1. NbNi3 (Pmmn), +1.5% shear strain between [010] and [100]: DFT-PBEsol D(E) averaged from about 0.2 eV below to about 0.2 eV above EF 0.647 states/eV per atom, E_strain 0.547 meV/atom, shear stress 0.946 GPa
2. CdCuMg₂O₄ (Pmm2): PBEsol+SOC D(E) averaged from about 0.2 eV below to about 0.2 eV above EF 0.207 states/eV per atom, highest spin magnetic moment among all atomic sites 0.369 μ_B, max. abs. orbital moment on a single atom 0.062 μ_B
3. AlGa2 (I4/mmm): DFT (LDA) D(E) averaged from about 0.2 eV below to about 0.2 eV above EF 0.383 states/eV per atom, average Fermi velocity 12.44 10⁵ m/s
4. Sc₄BSb₂ (I4/mmm), -2% biaxial strain in the (100) plane: N12 D(E) averaged from about 0.2 eV below to about 0.2 eV above EF 0.665 states/eV per atom, E_strain 11.95 meV/atom, mean in-plane stress σ∥ (positive = tensile) -4.667 GPa
5. CaPdMg₆ (P4/mmm): DFT-r2SCAN D(E) averaged from about 0.2 eV below to about 0.2 eV above EF 0.545 states/eV per atom
6. MoCo2Ti (I-4m2), at 10 GPa: DFT-r2SCAN D(E) averaged from about 0.2 eV below to about 0.2 eV above EF 0.906 states/eV per atom, average Fermi velocity 2.816 10⁵ m/s, enthalpy difference with respect to the I4/mmm structure 66.67 meV/atom
7. Cu₂Al₅ (R3̄m), +1.6% biaxial strain in the (0001) plane: SCAN+rVV10 D(E) averaged from about 0.2 eV below to about 0.2 eV above EF 0.345 states/eV per atom
8. Sc₂V₃Cu (R3̄m): DFT-r2SCAN D(E) averaged from about 0.2 eV below to about 0.2 eV above EF 1.076 states/eV per atom